Simulation summary

Q: What does LAK + Landauer transport give for W at the (114)[1-10] Σ9 STGB of fcc Ir (dopant on Ir site, 0.8 dopant atoms/nm²) (remark: the same calculation in r2SCAN missed its lab check on pure metals' clean boundaries; a lower structure may exist; may not be converged)?
A: The ΔRA relative to the clean boundary is 0.049 fΩ m², the resistance-area product is 0.619 fΩ m², the mean reflection coefficient for electrons is 55.5 % and the area-normalized Landauer conductance is 0.8960 ×10¹⁵ S/m².